Calculated properties

Q: What does PET-OMat-S+D3(BJ) (machine-learned potential) give for a neutral vacancy on the tungsten sublattice (site 1 of 3) in W₃MoS₄Se₄ (Pmm2, No. 25) (24-atom host supercell, chemical potentials taken from the elemental phases)?
A: The formation enthalpy is 6.08 eV.

Q: What does GGA-PBE give for a neutral Tl-on-Pt antisite in PtTl2 (I4/mcm) (24-atom cell, Tl-rich)?
A: The formation enthalpy is 1.06 eV.